Relaxed structures from a DFT study of O on As's site at the As core of the perfect 60° dislocation in GaAs (F-43m)

They can include metastable forms and reference structures, such as a clean host or a free molecule. Learned potentials proposed many of the starting structures, and made any amorphous part.

The defect in the dipole's cell (As287Ga288O, charge +1), relaxed in r2SCAN:
576
Lattice="18.9511 -19.7375 -0.8986 22.6495 19.7375 0.508 0 0 16.0337" pbc="T T T"
As 24.823 -0.433 -0.205
As 23.017 -3.707 0.04
Ga 18.339 -2.884 0.036
Ga 25.324 -2.87 0.036
As 16.1 -3.752 0.125
O 11.679 -1.056 0.12
As 20.645 -16.857 0.194
Ga 23.02 -16.017 0.188
As 23.184 -13.553 0.23
As 25.604 -10.272 0.239
Ga 20.925 -9.451 0.227
As 20.873 -6.99 0.18
As 27.958 -6.92 0.223
Ga 16.268 -6.194 0.238
Ga 23.181 -6.171 0.159
As 30.34 -3.436 0.199
Ga 16.124 -16.034 0.254
As 16.275 -13.579 0.316
Ga 25.546 -12.761 0.252
Ga 18.577 -12.738 0.257
As 18.621 -10.282 0.268
Ga 27.951 -9.439 0.287
Ga 30.302 -5.994 0.284
Ga 14.069 -9.483 0.379
As 14.013 -7.061 0.388
Ga 11.723 -2.859 0.399
As 11.785 -10.288 0.499
Ga 32.882 -2.74 0.492
Ga 9.507 -6.262 0.59
As 7.199 -6.997 0.691
As 9.527 -3.843 0.67
As 40.438 -0.435 0.65
As 33.51 -0.318 0.727
Ga 35.922 0.445 0.681
Ga 5.232 -2.839 0.808
As 36.463 2.869 0.825
As 5.955 -0.452 0.919
Ga 8.556 0.341 0.853
Ga 34.443 7.042 0.949
Ga 1.208 0.442 1.033
Ga 32.138 3.969 0.999
As 32.131 6.358 1.048
As 8.879 2.788 1.091
As 29.902 3.108 1.138
Ga 29.833 10.319 1.143
Ga 27.571 7.09 1.231
As 27.541 9.517 1.241
Ga 11.375 3.488 1.31
As 11.325 6.018 1.277
Ga 13.66 6.923 1.349
As 13.661 9.442 1.289
Ga 22.979 10.285 1.341
Ga 25.349 13.595 1.312
Ga 25.45 3.75 1.417
As 18.406 6.153 1.424
As 25.322 6.198 1.351
Ga 20.714 6.985 1.409
As 20.673 9.446 1.375
Ga 16.005 10.269 1.356
As 23.041 12.743 1.363
As 16.067 12.757 1.355
Ga 18.428 13.555 1.391
As 18.629 16.02 1.448
As 25.551 16.049 1.375
Ga 21.004 16.864 1.45
As 16.262 2.831 1.509
As 23.215 2.865 1.519
Ga 18.563 3.693 1.516
As 14.542 -0.55 1.754
As 21.368 -0.436 1.792
As 28.271 -0.357 1.791
Ga 16.742 0.405 1.75
Ga 23.625 0.425 1.758
Ga 21.8 -2.878 2.016
As 19.523 -3.714 2.059
As 26.606 -3.656 2.084
Ga 14.967 -2.952 2.146
Ga 28.952 -2.771 2.134
Ga 30.27 0.904 2.067
As 17.202 -16.879 2.244
Ga 19.536 -16.016 2.204
Ga 22.035 -12.729 2.235
As 22.09 -10.264 2.234
Ga 24.421 -9.451 2.233
As 17.42 -7.009 2.243
As 24.388 -6.975 2.178
Ga 19.699 -6.169 2.178
Ga 26.716 -6.137 2.203
As 19.707 -13.559 2.254
Ga 15.18 -12.727 2.335
As 29.119 -10.318 2.31
Ga 17.482 -9.456 2.278
As 31.479 -6.889 2.318
As 15.198 -10.292 2.369
Ga 12.869 -6.245 2.396
As 12.76 -3.827 2.382
Ga 10.634 -9.497 2.512
Ga 33.858 -6.124 2.455
As 34.02 -3.639 2.502
As 10.61 -7.09 2.565
Ga 36.458 -2.863 2.558
Ga 6.086 -6.192 2.721
Ga 8.486 -3.058 2.738
As 36.979 -0.431 2.674
Ga 39.362 0.423 2.66
As 6.186 -3.758 2.807
Ga 32.576 0.73 2.773
Ga 35.463 3.791 2.849
As 35.539 6.214 2.93
As 9.178 -0.71 2.992
As 2.378 -0.419 2.977
Ga 4.813 0.413 2.954
As 33.173 3.086 2.97
As 5.233 2.86 3.066
Ga 7.667 3.609 3.11
Ga 30.996 7.124 3.073
As 30.965 9.529 3.125
Ga 28.761 3.907 3.16
As 7.767 6.104 3.151
As 28.719 6.316 3.218
Ga 10.14 6.893 3.257
As 24.119 9.461 3.338
Ga 12.49 10.317 3.272
Ga 26.401 10.313 3.261
As 26.439 12.75 3.302
As 12.687 2.72 3.364
As 26.598 2.916 3.428
As 14.886 6.128 3.38
As 21.885 6.164 3.418
Ga 17.213 6.972 3.415
Ga 24.164 7.012 3.358
As 17.185 9.448 3.37
Ga 19.515 10.267 3.38
As 19.582 12.733 3.39
Ga 21.914 13.568 3.376
As 22.127 16.027 3.432
Ga 24.472 16.894 3.393
As 19.769 2.861 3.548
Ga 15.004 3.646 3.468
Ga 22.043 3.709 3.507
Ga 13.21 0.267 3.587
Ga 27.042 0.5 3.743
As 17.923 -0.441 3.801
As 24.821 -0.431 3.809
Ga 20.178 0.418 3.767
As 23.016 -3.704 4.05
Ga 25.324 -2.868 4.046
Ga 18.353 -2.878 4.051
As 20.66 -16.86 4.188
Ga 23.037 -16.035 4.179
As 23.193 -13.565 4.228
As 25.608 -10.28 4.243
Ga 20.924 -9.447 4.235
As 20.872 -6.986 4.19
As 27.959 -6.923 4.231
Ga 23.18 -6.168 4.167
As 16.121 -3.759 4.157
As 30.34 -3.437 4.207
Ga 16.122 -16.03 4.26
As 16.273 -13.575 4.325
Ga 25.555 -12.772 4.251
Ga 18.575 -12.734 4.265
As 18.62 -10.278 4.278
Ga 27.953 -9.442 4.295
Ga 16.272 -6.199 4.255
Ga 30.302 -5.995 4.292
Ga 14.065 -9.47 4.383
As 14.008 -7.045 4.388
Ga 11.672 -3.041 4.422
As 11.181 -0.671 4.408
As 11.779 -10.274 4.494
Ga 32.881 -2.74 4.499
Ga 9.471 -6.355 4.603
As 40.474 -0.436 4.633
As 7.162 -7.043 4.705
As 9.477 -3.97 4.708
As 33.506 -0.318 4.734
Ga 35.916 0.445 4.685
Ga 5.191 -2.856 4.84
As 36.462 2.869 4.831
As 5.785 -0.447 5.016
Ga 1.266 0.436 4.992
Ga 8.214 0.359 4.994
Ga 32.139 3.972 5.005
Ga 34.441 7.054 4.951
As 8.849 2.766 5.13
As 29.904 3.109 5.145
As 32.13 6.362 5.053
Ga 27.562 7.076 5.24
Ga 29.814 10.285 5.153
Ga 11.374 3.469 5.314
As 11.322 6.011 5.286
As 13.661 9.448 5.299
As 27.523 9.497 5.25
Ga 25.34 13.591 5.323
Ga 25.445 3.744 5.426
As 18.409 6.156 5.433
As 25.313 6.189 5.36
Ga 13.658 6.931 5.358
Ga 20.715 6.985 5.419
As 20.673 9.446 5.384
Ga 16.007 10.274 5.365
Ga 22.978 10.283 5.35
As 23.035 12.74 5.372
As 16.07 12.762 5.363
Ga 18.432 13.559 5.396
As 18.637 16.023 5.45
As 25.521 16.044 5.392
Ga 21.017 16.867 5.443
As 16.259 2.842 5.517
As 23.209 2.861 5.528
Ga 18.561 3.693 5.528
As 14.459 -0.524 5.705
As 21.361 -0.437 5.814
As 28.274 -0.357 5.799
Ga 16.691 0.399 5.755
Ga 23.619 0.423 5.775
Ga 21.8 -2.879 6.03
As 19.523 -3.712 6.077
As 26.608 -3.657 6.092
Ga 14.939 -2.926 6.132
Ga 28.954 -2.771 6.143
Ga 30.272 0.905 6.078
As 17.205 -16.882 6.244
Ga 19.539 -16.022 6.199
Ga 22.037 -12.733 6.232
As 22.092 -10.267 6.236
Ga 24.422 -9.452 6.236
As 24.389 -6.976 6.183
Ga 19.697 -6.168 6.19
Ga 26.718 -6.138 6.211
As 19.709 -13.563 6.255
Ga 15.178 -12.721 6.343
As 29.119 -10.321 6.321
Ga 17.48 -9.456 6.29
As 17.418 -7.008 6.261
As 31.479 -6.889 6.327
As 15.193 -10.284 6.376
Ga 12.87 -6.275 6.418
As 12.758 -3.863 6.415
Ga 10.635 -9.52 6.525
Ga 33.858 -6.124 6.463
As 34.022 -3.638 6.508
As 10.609 -7.12 6.579
Ga 36.461 -2.863 6.56
Ga 39.37 0.421 6.642
Ga 6.072 -6.21 6.733
As 36.985 -0.432 6.669
As 6.164 -3.778 6.825
Ga 8.463 -3.089 6.759
Ga 32.579 0.731 6.783
Ga 35.465 3.792 6.853
As 35.539 6.215 6.931
As 2.299 -0.418 7.01
Ga 4.681 0.435 7.01
As 33.174 3.088 6.977
As 9.071 -0.722 7.067
As 5.21 2.864 7.086
Ga 7.651 3.625 7.125
Ga 30.995 7.114 7.082
As 30.962 9.516 7.134
Ga 28.76 3.901 7.168
As 7.759 6.114 7.167
As 28.717 6.308 7.226
Ga 10.138 6.888 7.266
As 24.111 9.454 7.348
Ga 12.489 10.317 7.283
Ga 26.392 10.303 7.271
As 26.425 12.739 7.313
As 12.668 2.712 7.377
As 26.596 2.912 7.436
As 14.878 6.125 7.389
As 21.88 6.157 7.429
Ga 17.208 6.968 7.423
Ga 24.159 7.005 7.369
As 17.18 9.443 7.379
Ga 19.51 10.263 7.388
As 19.574 12.728 7.399
Ga 21.904 13.563 7.385
As 22.104 16.022 7.442
Ga 24.44 16.888 7.409
Ga 14.99 3.644 7.474
Ga 22.038 3.702 7.518
Ga 13.157 0.261 7.593
As 19.761 2.857 7.56
As 17.873 -0.441 7.815
As 24.823 -0.434 7.818
Ga 20.145 0.413 7.78
Ga 27.043 0.497 7.751
As 23.02 -3.709 8.058
Ga 18.333 -2.875 8.06
Ga 25.326 -2.871 8.054
As 20.64 -16.858 8.197
Ga 23.012 -16.013 8.185
As 23.184 -13.55 8.236
Ga 20.926 -9.454 8.241
As 20.874 -6.992 8.196
As 27.961 -6.924 8.24
Ga 23.182 -6.173 8.175
As 16.09 -3.738 8.158
As 30.343 -3.437 8.216
Ga 16.127 -16.036 8.265
As 16.275 -13.58 8.329
Ga 25.545 -12.755 8.259
Ga 18.579 -12.743 8.271
As 18.622 -10.287 8.283
As 25.604 -10.269 8.251
Ga 27.954 -9.444 8.305
Ga 16.26 -6.186 8.264
Ga 30.304 -5.995 8.302
Ga 14.066 -9.477 8.401
As 14.004 -7.051 8.415
Ga 11.639 -3.037 8.428
As 11.122 -0.672 8.448
As 11.785 -10.296 8.502
Ga 32.887 -2.74 8.508
Ga 9.464 -6.384 8.61
As 40.421 -0.438 8.644
As 7.154 -7.06 8.713
As 9.462 -4 8.719
As 33.518 -0.318 8.741
Ga 35.931 0.445 8.691
Ga 5.157 -2.865 8.847
As 36.465 2.871 8.838
As 5.698 -0.446 9.04
Ga 8.116 0.346 9.028
Ga 1.18 0.447 9.002
Ga 32.139 3.967 9.013
Ga 34.445 7.037 8.959
As 8.808 2.748 9.146
As 32.131 6.355 9.062
As 29.904 3.104 9.153
Ga 27.559 7.068 9.248
Ga 29.809 10.27 9.161
Ga 11.334 3.443 9.322
As 11.311 5.993 9.301
As 13.655 9.438 9.31
As 27.518 9.488 9.259
Ga 25.325 13.581 9.332
Ga 25.443 3.739 9.435
As 18.398 6.145 9.443
As 25.31 6.183 9.369
Ga 13.648 6.917 9.369
Ga 20.706 6.976 9.429
As 20.664 9.438 9.393
Ga 16.001 10.266 9.375
Ga 22.969 10.275 9.359
As 23.022 12.732 9.381
As 16.064 12.755 9.373
Ga 18.425 13.553 9.406
As 25.495 16.034 9.402
As 16.238 2.832 9.526
As 23.207 2.856 9.537
Ga 18.548 3.681 9.54
As 18.623 16.018 9.46
Ga 20.996 16.861 9.455
As 14.357 -0.52 9.774
As 21.355 -0.443 9.815
As 28.277 -0.36 9.806
Ga 16.633 0.387 9.781
Ga 23.615 0.419 9.778
Ga 21.798 -2.884 10.033
As 19.522 -3.717 10.075
As 26.609 -3.658 10.1
Ga 30.277 0.9 10.08
Ga 19.536 -16.023 10.216
Ga 22.035 -12.732 10.247
As 22.091 -10.268 10.248
Ga 24.42 -9.451 10.247
As 24.39 -6.976 10.193
Ga 19.699 -6.173 10.194
Ga 26.718 -6.139 10.219
Ga 14.926 -2.914 10.151
Ga 28.955 -2.772 10.15
As 17.202 -16.883 10.257
As 19.708 -13.565 10.268
As 29.117 -10.33 10.332
Ga 17.482 -9.462 10.293
As 17.419 -7.014 10.258
As 31.477 -6.895 10.337
Ga 15.181 -12.731 10.35
As 15.197 -10.296 10.386
Ga 12.856 -6.264 10.438
As 12.735 -3.838 10.428
Ga 10.64 -9.547 10.53
Ga 33.855 -6.128 10.474
As 34.02 -3.641 10.519
As 10.612 -7.152 10.577
Ga 36.458 -2.865 10.574
Ga 6.059 -6.23 10.739
As 36.982 -0.433 10.688
Ga 39.364 0.42 10.671
As 6.127 -3.798 10.828
Ga 8.425 -3.137 10.755
Ga 32.584 0.728 10.788
Ga 35.466 3.789 10.865
As 35.539 6.213 10.946
As 2.217 -0.414 11.007
Ga 4.558 0.464 10.984
As 33.175 3.086 10.987
As 8.874 -0.744 11.104
As 5.176 2.874 11.087
Ga 7.615 3.644 11.124
Ga 30.994 7.106 11.09
As 30.962 9.506 11.141
Ga 28.761 3.896 11.176
As 7.744 6.125 11.171
As 28.716 6.303 11.234
Ga 10.128 6.875 11.279
Ga 12.485 10.309 11.294
Ga 26.385 10.293 11.279
As 26.412 12.728 11.321
As 12.63 2.706 11.42
As 26.597 2.909 11.444
As 14.864 6.107 11.402
As 21.875 6.152 11.438
Ga 17.198 6.954 11.434
Ga 24.155 6.999 11.377
As 17.172 9.432 11.388
As 24.104 9.447 11.356
Ga 19.503 10.254 11.398
As 19.567 12.721 11.409
Ga 21.895 13.557 11.396
Ga 24.417 16.883 11.418
Ga 14.982 3.623 11.495
Ga 22.034 3.697 11.526
As 22.087 16.016 11.453
As 19.756 2.851 11.568
As 17.875 -0.452 11.812
As 24.825 -0.436 11.82
Ga 13.171 0.302 11.774
Ga 20.144 0.407 11.779
Ga 27.045 0.495 11.756
As 16.107 -3.761 12.142
As 23.018 -3.71 12.064
Ga 18.342 -2.885 12.061
Ga 25.325 -2.872 12.061
As 20.641 -16.858 12.216
Ga 23.013 -16.022 12.209
As 20.874 -6.992 12.204
As 27.959 -6.922 12.248
Ga 23.181 -6.173 12.183
As 30.341 -3.437 12.225
Ga 16.126 -16.037 12.278
As 16.275 -13.582 12.34
As 23.183 -13.556 12.252
Ga 25.543 -12.758 12.274
Ga 18.578 -12.741 12.281
As 18.622 -10.285 12.292
As 25.603 -10.27 12.263
Ga 20.926 -9.453 12.251
Ga 27.951 -9.441 12.312
Ga 16.266 -6.204 12.264
Ga 30.302 -5.995 12.309
Ga 14.065 -9.484 12.404
As 14.008 -7.059 12.415
As 11.781 -10.288 12.524
Ga 11.608 -3.103 12.475
Ga 32.884 -2.74 12.517
As 10.914 -0.725 12.536
Ga 9.467 -6.455 12.608
As 7.147 -7.079 12.716
As 9.449 -4.08 12.684
As 40.434 -0.439 12.672
Ga 35.924 0.444 12.705
Ga 5.134 -2.871 12.849
As 33.512 -0.318 12.752
As 36.464 2.868 12.849
As 5.513 -0.428 13.008
Ga 7.831 0.354 13.006
Ga 32.139 3.968 13.024
Ga 34.443 7.042 12.974
Ga 1.203 0.444 13.05
As 8.735 2.721 13.126
As 32.13 6.357 13.074
As 29.904 3.107 13.164
Ga 29.804 10.254 13.168
As 11.293 5.966 13.318
Ga 27.558 7.063 13.256
As 13.649 9.421 13.32
As 27.514 9.481 13.266
Ga 25.322 13.579 13.342
Ga 11.293 3.4 13.38
Ga 25.444 3.738 13.442
As 25.309 6.181 13.376
Ga 13.634 6.892 13.388
Ga 20.706 6.974 13.438
As 20.664 9.435 13.402
Ga 15.995 10.256 13.385
Ga 22.969 10.273 13.369
As 16.061 12.748 13.383
As 23.02 12.73 13.391
Ga 18.422 13.549 13.418
As 25.479 16.031 13.412
As 16.241 2.818 13.538
As 23.209 2.855 13.543
As 18.397 6.14 13.451
As 18.624 16.015 13.473
Ga 20.999 16.861 13.474
Ga 18.55 3.678 13.551
As 14.405 -0.546 13.809
As 21.365 -0.444 13.811
As 28.275 -0.358 13.814
Ga 16.66 0.379 13.779
Ga 23.622 0.419 13.781
Ga 21.798 -2.884 14.04
As 19.522 -3.718 14.084
As 26.607 -3.657 14.108
Ga 14.94 -2.956 14.123
Ga 30.273 0.903 14.093
Ga 19.535 -16.021 14.232
As 24.389 -6.975 14.203
Ga 19.699 -6.173 14.201
Ga 26.717 -6.138 14.227
Ga 28.953 -2.771 14.159
As 17.202 -16.882 14.27
As 19.707 -13.562 14.279
Ga 22.034 -12.731 14.259
As 22.09 -10.266 14.258
As 29.115 -10.319 14.337
Ga 17.482 -9.461 14.302
Ga 24.42 -9.451 14.258
As 17.42 -7.014 14.267
As 31.477 -6.891 14.344
Ga 15.181 -12.73 14.359
As 15.198 -10.295 14.393
Ga 12.865 -6.281 14.437
As 12.757 -3.866 14.44
Ga 33.856 -6.126 14.482
As 34.02 -3.64 14.528
Ga 10.636 -9.524 14.556
As 10.609 -7.122 14.61
Ga 36.457 -2.864 14.585
Ga 6.089 -6.198 14.738
Ga 8.505 -3.088 14.682
As 9.2 -0.717 14.656
As 36.98 -0.433 14.699
Ga 39.363 0.421 14.687
As 6.193 -3.759 14.805
Ga 32.579 0.729 14.8
Ga 35.465 3.789 14.875
As 33.174 3.086 14.996
As 35.539 6.212 14.956
As 2.27 -0.414 15.058
Ga 4.646 0.442 15.093
As 5.191 2.87 15.113
Ga 7.631 3.636 15.132
Ga 30.995 7.114 15.102
Ga 28.761 3.902 15.186
As 7.749 6.121 15.187
As 28.718 6.31 15.244
As 30.963 9.517 15.154
Ga 10.129 6.892 15.284
Ga 12.487 10.314 15.299
Ga 26.4 10.309 15.287
As 26.439 12.748 15.324
As 12.594 2.528 15.437
As 14.848 6.052 15.409
As 21.884 6.16 15.445
Ga 17.182 6.929 15.441
Ga 24.164 7.009 15.385
As 17.167 9.416 15.396
As 24.118 9.459 15.364
Ga 19.499 10.248 15.406
As 19.568 12.717 15.418
Ga 21.898 13.558 15.407
Ga 24.434 16.887 15.443
As 26.597 2.913 15.452
Ga 14.932 3.541 15.502
Ga 22.044 3.705 15.533
As 22.1 16.018 15.468
As 19.77 2.856 15.574
As 17.913 -0.447 15.808
Ga 13.104 0.021 15.82
Ga 20.172 0.412 15.777
Ga 27.044 0.498 15.766
